First-principles data

PBE0-D3(BJ)//ωB97X-D3(BJ) gives gaseous BH(NHMe)2 (name: bis(methylamino)borane) a vertical ionization potential of 8.24 eV. CCSD(T)//ωB97X-D3(BJ) gives gaseous ZrH3(SH) (name: trihydrido(sulfanyl)zirconium) (remark: not checked against measurements) a vertical ionization potential of 10.45 eV, an adiabatic ionization energy (rearranged cation) of 8.14 eV, an electron affinity at the fixed neutral geometry of 0.73 eV, an electron affinity E(optimized neutral) − E(optimized anion) of 1.17 eV and a vertical detachment energy (VDE) of the anion of 1.34 eV. r2SCAN-D4//ωB97X-D3(BJ) predicts that gaseous CF3CH2OCF2CHF2 (name: 1,1,2,2-tetrafluoroethyl 2,2,2-trifluoroethyl ether) (remark: this method's mean absolute error is over its lab check's limit) has a vertical ionization potential of 11.65 eV. ωB97M-V//ωB97X-D3(BJ) gives gaseous AlMe2(iBu) (name: isobutyldimethylaluminium) a vertical ionization potential of 9.12 eV and an adiabatic ionisation potential (AIP) of 8.20 eV. B2GP-PLYP-D3(BJ)//ωB97X-D3(BJ) predicts that gaseous W(PH3) (name: (phosphine)tungsten) (remark: not checked against measurements; includes a large, rough spin-orbit shift; a ground state's spin is unsure; the neutral has a lower form) has a vertical ionization potential of 6.10 eV and an adiabatic ionisation potential (AIP) of 6.08 eV. ωB97M-V//ωB97X-D3(BJ) predicts that gaseous [MgBr2]2 (name: magnesium dibromide dimer) has a vertical ionization potential of 10.39 eV. r2SCAN-D4//ωB97X-D3(BJ) predicts that gaseous HfCpH2 (name: (cyclopentadienyl)dihydridohafnium) (remark: not checked against measurements) has a vertical ionization potential of 6.80 eV, an adiabatic ionisation potential (AIP) of 6.40 eV and an electron affinity at the fixed neutral geometry of 0.24 eV. PBE0-D3(BJ)//ωB97X-D3(BJ) gives gaseous RhH(OAc)2 (name: bis(acetato)hydridorhodium) (remark: not checked against measurements) a vertical ionization potential of 8.98 eV, an adiabatic ionisation potential (AIP) of 8.68 eV, an electron affinity at the fixed neutral geometry of 0.12 eV, an electron affinity E(optimized neutral) − E(optimized anion) of 1.54 eV and a vertical detachment energy (VDE) of the anion of 3.29 eV. r2SCAN-D4//ωB97X-D3(BJ) predicts that gaseous SiH2F (name: fluorosilyl radical) (remark: not checked against measurements) has a vertical ionization potential of 9.26 eV, an electron affinity at the fixed neutral geometry of 0.74 eV and a vertical detachment energy (VDE) of the anion of 1.82 eV. ωB97M-V//ωB97X-D3(BJ) gives gaseous Sc(MeCp) (name: (methylcyclopentadienyl)scandium) (remark: not checked against measurements) a vertical ionization potential of 5.29 eV, an adiabatic ionisation potential (AIP) of 5.26 eV, an electron affinity at the fixed neutral geometry of 0.58 eV, an electron affinity E(optimized neutral) − E(optimized anion) of 0.67 eV and a vertical detachment energy (VDE) of the anion of 0.66 eV. B2GP-PLYP-D3(BJ)//ωB97X-D3(BJ) predicts that gaseous TaI (name: tantalum monoiodide) (remark: not checked against measurements; a ground state's spin is unsure) has a vertical ionization potential of 6.87 eV and an adiabatic ionisation potential (AIP) of 6.81 eV. PBE0-D3(BJ)//ωB97X-D3(BJ) gives gaseous SiH(NHtBu)2 (name: bis(tert-butylamido)hydridosilicon) (remark: not checked against measurements) a vertical ionization potential of 6.62 eV, an adiabatic ionisation potential (AIP) of 5.25 eV, an electron affinity at the fixed neutral geometry of 0.12 eV, an electron affinity E(optimized neutral) − E(optimized anion) of 0.89 eV and a vertical detachment energy (VDE) of the anion of 1.52 eV. B2GP-PLYP-D3(BJ)//ωB97X-D3(BJ) gives gaseous SiF2(NMe2) (name: (dimethylamido)difluorosilicon) (remark: not checked against measurements) a vertical ionization potential of 8.19 eV, an adiabatic ionisation potential (AIP) of 7.05 eV, an electron affinity at the fixed neutral geometry of 0.79 eV, an electron affinity E(optimized neutral) − E(optimized anion) of 1.66 eV and a vertical detachment energy (VDE) of the anion of 2.57 eV. PBE0-D3(BJ)//ωB97X-D3(BJ) gives gaseous AlMe(hfac) (name: (hexafluoroacetylacetonato)(methyl)aluminium) (remark: not checked against measurements) a vertical ionization potential of 7.45 eV, an adiabatic ionisation potential (AIP) of 6.99 eV and an electron affinity at the fixed neutral geometry of 0.83 eV. ωB97M-V//ωB97X-D3(BJ) predicts that gaseous GeH2(NHMe2) (name: (dimethylamine)dihydridogermanium) (remark: not checked against measurements) has a vertical ionization potential of 7.71 eV, an adiabatic ionisation potential (AIP) of 7.09 eV, an adiabatic EA with the anion optimized to a complex of weakly interacting fragments of 0.17 eV and a vertical photodetachment energy of the anion (loosely associated fragments) of 1.30 eV. ωB97M-V//ωB97X-D3(BJ) predicts that gaseous TaCl2(NMe2) (name: dichloro(dimethylamido)tantalum) (remark: not checked against measurements; a ground state's spin is unsure; spin-contaminated) has a vertical ionization potential of 6.66 eV, an adiabatic ionisation potential (AIP) of 6.56 eV, an electron affinity at the fixed neutral geometry of 0.39 eV and an electron affinity E(optimized neutral) − E(optimized anion) of 0.83 eV. r2SCAN-D4//ωB97X-D3(BJ) predicts that gaseous InH3(C2H4) (name: (ethylene)trihydridoindium) (remark: not checked against measurements) has a vertical ionization potential of 9.71 eV, an adiabatic ionization energy (rearranged cation) of 7.28 eV, an electron affinity E(optimized neutral) − E(optimized anion) of 0.68 eV and a vertical detachment energy (VDE) of the anion of 1.83 eV. r2SCAN-D4//ωB97X-D3(BJ) predicts that gaseous BrF2 (name: bromine difluoride) (remark: not checked against measurements) has a vertical ionization potential of 11.68 eV, an adiabatic ionisation potential (AIP) of 10.76 eV, an electron affinity at the fixed neutral geometry of 3.35 eV, an electron affinity E(optimized neutral) − E(optimized anion) of 4.31 eV and a vertical detachment energy (VDE) of the anion of 4.42 eV. ωB97M-V//ωB97X-D3(BJ) predicts that gaseous Nb(NtBu)(NEt2)2 (name: (tert-butylimido)bis(diethylamido)niobium) (remark: not checked against measurements) has a vertical ionization potential of 6.01 eV, an adiabatic ionization energy (rearranged cation) of 5.58 eV, an electron affinity at the fixed neutral geometry of 0.32 eV, an electron affinity E(optimized neutral) − E(optimized anion) of 0.49 eV and a vertical detachment energy (VDE) of the anion of 0.49 eV. B2GP-PLYP-D3(BJ)//ωB97X-D3(BJ) predicts that gaseous IrF2 (name: iridium difluoride) (remark: not checked against measurements) has a vertical ionization potential of 10.62 eV, an adiabatic ionisation potential (AIP) of 10.56 eV and an electron affinity E(optimized neutral) − E(optimized anion) of 2.72 eV. CCSD(T)//ωB97X-D3(BJ) predicts that gaseous Rh(PF3) (name: (trifluorophosphine)rhodium) (remark: not checked against measurements) has a vertical ionization potential of 8.22 eV, an adiabatic ionisation potential (AIP) of 7.85 eV, an electron affinity at the fixed neutral geometry of 1.32 eV, an electron affinity E(optimized neutral) − E(optimized anion) of 1.55 eV and a vertical detachment energy (VDE) of the anion of 1.89 eV. B2GP-PLYP-D3(BJ)//ωB97X-D3(BJ) predicts that gaseous PbMe2 (name: dimethyllead) (remark: not checked against measurements) has a vertical ionization potential of 8.00 eV, an adiabatic ionisation potential (AIP) of 7.69 eV, an electron affinity at the fixed neutral geometry of 0.54 eV, an electron affinity E(optimized neutral) − E(optimized anion) of 0.63 eV and a vertical detachment energy (VDE) of the anion of 0.64 eV. ωB97M-V//ωB97X-D3(BJ) predicts that gaseous Rh(EtCp) (name: (ethylcyclopentadienyl)rhodium) (remark: not checked against measurements) has a vertical ionization potential of 6.46 eV, an adiabatic ionisation potential (AIP) of 6.28 eV, an electron affinity at the fixed neutral geometry of 0.44 eV, an electron affinity E(optimized neutral) − E(optimized anion) of 0.52 eV and a vertical detachment energy (VDE) of the anion of 0.53 eV. r2SCAN-D4//ωB97X-D3(BJ) predicts that gaseous NI2 (name: nitrogen diiodide) (remark: not checked against measurements) has a vertical ionization potential of 8.80 eV, an electron affinity at the fixed neutral geometry of 1.88 eV, an adiabatic EA with the anion optimized to a complex of weakly interacting fragments of 2.47 eV and a vertical photodetachment energy of the anion (loosely associated fragments) of 3.66 eV.